Formula, Symmetry, System, Functional, Remark, Result
HfO2 (polar orthorhombic Pca2₁) doped with Gd on 12.5% of the cation sublattice and charge-balanced by vacancies on 3.12% of O sites, -, "(001) film at 0% biaxial strain, one quasi-random Hf28Gd4O62 cell, uniform polarization reversal with the polar and spacer layers swapping roles", HSE06 on r2SCAN+rVV10 geometries, 4f levels left out, calculated band gap (at the transition state) 5.52 eV
a 2-atom Fe cluster on Ti(0001), -, "lowest form found, unreacted with the surface", GGA-PBEsol, the same calculation in r2SCAN+rVV10 missed its lab check; the program warned about an electronic state; the slab's magnetism may be an artefact; its magnetic state differs between methods, "E/atom above the bulk metal 0.44 eV; average binding energy per atom of the supported cluster, free-atom reference (positive = bound) 5.22 eV"
Os2Al3, I4/mmm, "freestanding NW (wire axis ∥ [100], D = 1.34 nm), 32 atoms per repeat, as Al19Os13", PBEsol on rescaled r2SCAN geometries, this method missed its lab check on elements' work functions, work function Φ 4.39 eV
gas-phase dissociative ionization e⁻ + Pt(CO)3(SMe2) → Pt(CO)2(SMe2)⁺ + CO + 2 e⁻, -, -, B2GP-PLYP-D3(BJ)//ωB97X-D3(BJ), not checked against measurements, thermodynamic threshold energy at 0 K 8.29 eV
monoclinic zirconium oxide, P21/c, "scandium atom occupying a zirconium lattice site next to a fluorine atom occupying an oxygen lattice site, charge +1, spin 1/2, on the O site with 3 Zr at a mean 2.09 Å, about C1 symmetry, nucleus: Zr with 7 O at 2.05 to 2.24 Å, 2.19 Å from the atom with the most spin", DD-PBE0 on HSE06 geometries, -, e²qQ/h (⁹¹Zr) -25.6 MHz; integrated spin magnetization in the atom's Voronoi volume -0.014 electrons
zinc-blende AlAs, F-43m, "O on As's site next to a vacancy of Al, charge -2, C3v symmetry, local vibrational mode: the 3rd highest of 4, in a phonon gap", r²SCAN, "its lab check passed, but had no case like this", harmonic ¹⁶O → ¹⁸O isotope shift for the defect O atom -8.2 cm^-1
amorphous oxide of Ga and Zn in the atomic ratio 1:2, -, "O atom (bonded to 1 Ga and 3 Zn at 1.88 to 2.02 Å), defect-free, quenched sample 6", r²SCAN, such values missed their lab check; a learned potential made the glass, ¹⁷O quadrupolar coupling constant C_Q 2.14 MHz; ηQ 0.37
amorphous oxide of Ga and Zn in the atomic ratio 2:1, -, "O atom (neighbours Ga at 1.84 Å (which has 4 O), Ga at 1.89 Å (3 O), Zn at 2.05 Å (4 O); 2.44 Å from the defect) at an O vacancy (charge 0; the missing O was bonded to 2 Ga and 1 Zn; nearest metals Ga at 1.4 Å, Ga at 1.7 Å, Zn at 2.1 Å, Ga at 3.5 Å and Ga at 3.8 Å)", r²SCAN, not checked against measurements; a learned potential made the glass; with the core hole its sign may differ, initial-state O 1s core-level shift (CLS) from the mean O binding energy in the defect-free film -0.10 eV; defect-induced initial-state shift in the O 1s binding energy of the same atom 0.38 eV
third intermediate in the aqueous cleavage of the Ti-O bond of Ti(OH)F2-OTi(OH)3 (a cluster model of TiO2) by H2O2 (keeping its O-O bond), -, "3 further explicit waters, etchant at 1 mol/L, a path on which the metal first binds the new group; at this point: with the bond whole and a new group other than water on the metal", ωB97M-V/SMD//B3LYP-D4, -, Wiberg bond index of the Ti–O bond to the leaving group 0.68; intrinsic atomic orbital (IAO) charge on the Ti center 1.54 e; IAO charge on the leaving O -0.70 e
low quartz (silicon(IV) oxide), -, "lithium interstitial next to a carbon atom occupying a silicon lattice site, charge 0, spin 1/2, about C1 symmetry, nucleus: Si with 4 O at 1.61 to 1.62 Å, 2.92 Å from the atom with the most spin", HSE, the isotropic part lacks core polarization, isotropic HFCC of ²⁹Si -12.3 MHz; axial component b of the ²⁹Si hyperfine tensor (A∥ = a + 2b) -2.21 MHz
a-In–Ga–Zn–O with cation ratio In:Ga:Zn = 3:1:1, -, "In atom (bonded to 4 O; to 5 O without the defect; 2.31 Å from the defect) at an O vacancy (charge +2; the missing O was bonded to 3 In and 1 Zn; nearest metals Zn at 2.1 Å, In at 2.3 Å, In at 2.4 Å, In at 2.6 Å and Ga at 3.8 Å)", HSE06 on r2SCAN geometries, "such values missed their lab check, which had only other elements; a learned potential made the glass", indium-115 quadrupolar coupling C_Q -224 MHz
(001)-oriented polar orthorhombic Hf0.5Zr0.5O2 (space group Pca2_1) between short-circuited titanium-terminated TiN(111) electrodes, -, "8 cation planes thick, ordered alloy, rock-salt TiN strained to fit the film, single domain, polarization counted from cubic fluorite, with Si in place of all the outermost cations at its top interface, polarized away from the top interface", LDA on r2SCAN+rVV10 geometries, not checked against measurements; an interface reacted; the film became distorted at an interface, electric field across the film thickness (negative when opposing the polarisation) -6.5 MV/cm
wurtzite aluminium nitride, P63mc, "titanium atom occupying an aluminum lattice site next to a silicon atom occupying an aluminum lattice site, charge 0, spin 1, about C1 symmetry, nucleus: Ti with 4 N at 2.06 to 2.18 Å, part of the defect and with the most spin", r2SCAN on HSE06 geometries, "transition-metal guests' couplings missed their lab check; the orbital term is left out, and may be large; in a test radical the isotropic part was over 25% off the all-electron value", A_dip(⁴⁷Ti) (A∥ = A_iso + 2A_dip) -3.17 MHz
amorphous oxide of In and Zn in the atomic ratio 1:5, -, "O atom (bonded to 1 In and 3 Zn; 3.16 Å from the defect) at interstitial H (charge -1; as a hydroxyl; nearest metals Zn at 2.4 Å, Zn at 2.5 Å, Zn at 2.7 Å, Zn at 2.8 Å and Zn at 2.8 Å)", HSE06 on r2SCAN geometries, "such values missed their lab check; a learned potential made the glass; it may ionize in a larger cell; metals trap two of the electrons, and in HSE06 such forms are almost never as stable as charge +1", ¹⁷O quadrupolar coupling constant C_Q 1.46 MHz
β-gallia, C2/m, "indium atom occupying a gallium lattice site next to an aluminum atom occupying a gallium lattice site, charge 0, on the Ga site with 6 O at 1.94 to 2.07 Å, atom: Al with 6 O at 1.86 to 2.00 Å, part of the defect", HSE06 ΔSCF on r2SCAN geometries, "such values missed their lab check, which had only other elements", Al 2p XPS chemical shift vs. Al on the Ga site (q = 0) -0.05 eV
a single Bi adatom on W(100), -, -, transition-state theory on PBEsol with r2SCAN+rVV10's prefactor, the same calculation in r2SCAN+rVV10 missed its lab check on barriers, single-path hopping rate in the most favorable direction at 25 °C 0.00015 s⁻¹; single-path hopping rate in the most favorable direction at 100 °C 0.28 s⁻¹; single-path hopping rate in the most favorable direction at 250 °C 1400 s⁻¹; single-path hopping rate in the most favorable direction at 400 °C 170000 s⁻¹